First-principles data

formula; symmetry; case; method; computed smallest direct gap [eV]; experimental value
zinc-blende GaAs; F-43m; (110) surface, 10.0 Å film; HSE06@PBE; 1.696; bulk GaAs (zincblende, F-43m): band gap = 1.4 eV
SnBiSbTe4; R3m; nanosheet, 1 layer thick; rev-vdW-DF2; 0.896; -
GeSiO4; Pmn21; -; LAK; 4.007; -
Na2LiGaAs2; Cmce; -; PBE0@PBE; 1.940; -